{"formula": "initially bare anatase TiO2(101), after replacing 5.2 O per nm² by S", "case": "1.16 nm² cell", "xc": "r2SCAN+rVV10", "remark": "from a provisional projection", "S-Ti ICOHP (avg.), added S attached to 2 Ti [eV]": -4.32, "avg. S-Ti bond order from ICOBI, added S on 2 Ti": 1.03}
{"formula": "amorphous Al2O3 with 7.2 OH per nm²", "case": "reaction O-H* + Mo(MeCp)(CO)2(NO) → O-Mo(CO)2(NO)* + MeCpH (Mo(MeCp)(CO)2(NO) = dicarbonyl(methylcyclopentadienyl)(nitrosyl)molybdenum) at a full inhibitor layer of aniline (bound by aniline + OH* → C6H6N* + H2O; 4.5 per nm²), 1.11 nm² cell, gas at 10 Pa", "xc": "transition-state theory on HSE06-D3(BJ)//r2SCAN+rVV10", "remark": "not checked against measurements; from a constrained structure, not a true saddle; one patch of a glass that a learned potential made; the final products' energy is unknown; the slab has a lower form; with estimated vibrations", "base-10 logarithm of the per-site net rate in s⁻¹ at 150 °C, assuming no competing reactions": -87.1, "base-10 logarithm of the per-site net rate in s⁻¹ at 250 °C, assuming no competing reactions": -70.9, "base-10 logarithm of the per-site net rate in s⁻¹ at 350 °C, assuming no competing reactions": -59.9}
{"formula": "monoclinic InAl7N8", "sg": "Cm", "case": "Be_Al, an ordered alloy, on the 4b site with 4 N neighbours at a mean 1.89 Å", "xc": "r2SCAN", "number of unpaired electrons in the 0 charge state": 1, "number of unpaired electrons in the -1 charge state": 0.0}
{"formula": "LiRhIn2", "sg": "Fm-3m", "xc": "PBEsol", "remark": "not checked against measurements", "ρ₀ × λ, isotropic constant electron mean free path [×10⁻¹⁶ Ω m²]": 9.36}
{"formula": "coherent epitaxial Co film on Au(100)", "case": "3 monolayers", "xc": "r2SCAN+rVV10", "surface work function [eV]": 4.03, "shortest interfacial bond length to substrate Au [angstrom]": 2.67, "net Bader charge per atom of the first layer [e]": 0.25, "top-layer spin magnetic moment per atom (Hirshfeld, absolute value) [μ_B]": 1.98, "first moment of the top layer's d-projected DOS relative to E_F [eV]": -1.63}
{"formula": "ZnEt2 adsorbed on Ge(100)-(2×1), with one OH and one H on each dimer, and every OH on the same side of the row", "case": "coverage 0.78 per nm², intact", "xc": "r2SCAN+rVV10", "remark": "at best metastable, as a reacted form is lower in r2SCAN+rVV10", "adsorbate net charge from Bader analysis [e]": -0.01, "vacuum level shift upon adsorption [eV]": 0.30}
{"formula": "gaseous MoO2H2", "case": "name: dihydridodioxomolybdenum", "xc": "ωB97M-V//ωB97X-D3(BJ)", "remark": "not checked against measurements", "IE_v [eV]": 11.96, "adiabatic IP (cation undergoes rearrangement) [eV]": 8.46, "EA_vert [eV]": 1.88, "EA_ad [eV]": 2.45, "anion VDE [eV]": 2.94}
{"formula": "N on O's site in amorphous In-Ga oxide (In:Ga = 1:2)", "case": "charge +1, as N bonded to an O, with O bonded to Ga at 1.92 Å, Ga at 2.04 Å, and N bonded to Ga at 1.95 Å, Ga at 2.06 Å, In at 2.21 Å", "xc": "r2SCAN", "remark": "a learned potential made the glass", "O-N bond length [angstrom]": 1.529, "highest harmonic vibrational frequency of the defect atoms (host fixed) [cm⁻¹]": 783, "QTAIM charge of that O atom [e]": -0.93, "QTAIM charge of that N atom [e]": -0.88}